Calculated properties

compound; method; d_min(C–Al), adsorbate C to surface Al [Å]; d_min(N–Al), adsorbate N to surface Al [Å]; d_max(C-C) within the adsorbate [Å]; longest carbon-nitrogen bond length in the adsorbate [Å]
CH2CH(CH2)NC(CH3)NC(CH2)CH2 surface species on a NiAl(100) slab with aluminum termination; rev-vdW-DF2; 2.04; 1.93; 1.55; 1.49